{"formula": "Al₃P₂As", "sg": "P4̄m2", "xc": "PBEsol", "E_f [eV atom⁻¹]": -0.5}
{"formula": "MgZnO2", "sg": "P4/mmm", "case": "at 10 GPa", "xc": "r²SCAN", "volume per atom [Å³ per atom]": 9}
{"formula": "HfTi₂Sn", "sg": "Pmmm", "xc": "HSE06", "incompressibility [GPa]": 119}
{"formula": "FeB-type MnB", "sg": "Pnma", "xc": "TM", "net magnetic moment μ [μ_B/atom]": 0.9, "observed": "saturation moment per atom = 0.96 μB"}
{"formula": "Zn₄SSe₂Te", "sg": "Cmmm", "xc": "SevenNet-l3i5 (machine-learned potential)", "E_f [eV atom⁻¹]": -0.4}
{"formula": "MgZn₄S₃Se₂", "sg": "R3m", "case": "+1.2% uniaxial strain along [1-100]", "xc": "PET-OMat-S (machine-learned potential)", "volume per atom [Å³ per atom]": 22}
{"formula": "VMn₃Sn₂C₂", "sg": "P3m1", "xc": "PBEsol", "E_f [eV atom⁻¹]": -0.1}
{"formula": "Ti₂Sn", "sg": "I4/mmm", "xc": "r²SCAN-L", "N(E) within ~0.2 eV of EF [states/eV per atom]": 1.123, "mean carrier speed at the Fermi energy [10⁵ m/s]": 1.806}
{"formula": "KO₈", "sg": "F222", "xc": "PBEsol", "volume per atom [Å³ per atom]": 15}
{"formula": "BaCaAs2", "sg": "P-6m2", "xc": "r²SCAN", "calculated bandgap [eV]": 0.2}
{"formula": "BiSbV₂O₈", "sg": "P2", "case": "+1.5% biaxial strain in the (100) plane", "xc": "HISS+SOC", "calculated bandgap [eV]": 3.9}
{"formula": "PdAgO₂", "sg": "Pmmm", "xc": "PBEsol", "volume per atom [Å³ per atom]": 13}